Computed values

HfTiSe4 (Cm) by HSE06+D3(BJ) (remark: doubtful: it includes the strain energy of another functional's geometry) → formation enthalpy -1.4 eV per atom
AgFeClBr3 (P1) by PBEsol → formation enthalpy -0.6 eV per atom
1T-TiSe2 (P-3m1) by TM (remark: doubtful: it includes the strain energy of another functional's geometry) → formation enthalpy -1.2 eV per atom
Zr2Nb2Ge3 (C2/m) by PBEsol → formation enthalpy -0.5 eV per atom
ZrTaSn2Se8 (P2/m) by MS-B86bl (remark: doubtful: it includes the strain energy of another functional's geometry) → formation enthalpy -0.6 eV per atom
Cd2SnSe3S (Cm) by PBEsol+D3(BJ) (remark: doubtful: it includes the strain energy of another functional's geometry) → formation enthalpy -0.4 eV per atom
TaCo2 (I41/amd) by SOGGA (remark: doubtful: it includes the strain energy of another functional's geometry) → formation enthalpy -0.3 eV per atom
lanthanum pyrosilicate (C2/m) by MACE-MPA-0 (machine-learned potential) → formation enthalpy -3.4 eV per atom
PbSb3 (R-3m) by MS2 → formation enthalpy 0.0 eV per atom
Ca3HgO (Pm-3m) by PBEsol → formation enthalpy -1.5 eV per atom
WSnTe4 (Cm) by r2SCAN-L (remark: doubtful: it includes the strain energy of another functional's geometry) → formation enthalpy 0.1 eV per atom
PtIr2NiGe4 (Pm) by r2SCAN → formation enthalpy -0.4 eV per atom
VMnIrNi (Pmmm) by r2SCAN (remark: doubtful) → formation enthalpy -0.4 eV per atom
C16H15 (P-1) by r2SCAN+D4 (remark: doubtful: the cell isn't fully relaxed) → formation enthalpy -0.1 eV per atom
NaCu2LaP2 (P-3m1) by HSE06 (remark: doubtful: it includes the strain energy of another functional's geometry) → formation enthalpy -0.8 eV per atom
MgPdO3 (P63/mmc) by AM05 → formation enthalpy -1.0 eV per atom
Ti2Co7 (C2/m) by MACE-MPA-0 (machine-learned potential) → formation enthalpy -0.2 eV per atom
In2Al4N3As3 (P3m1) by PBEsol → formation enthalpy -0.3 eV per atom
MoCrIr6 (P4/mmm) by r2SCAN → formation enthalpy -0.3 eV per atom
SrCaCo4C4 (I422) by HSE06 → formation enthalpy 0.5 eV per atom
As2Sb2Se3Te3 (Pm) by r2SCAN → formation enthalpy 0.1 eV per atom
Hf3Te2Se (R32) by optPBE-vdW → formation enthalpy -0.8 eV per atom
rutile WO2 (P42/mnm) by WC → formation enthalpy -2.0 eV per atom; vs lab value: WO2 (monoclinic, P21/c): formation enthalpy = -590 kJ/mol
LiZrIrSn (P-43m) by SCAN (remark: doubtful: it includes the strain energy of another functional's geometry) → formation enthalpy -0.6 eV per atom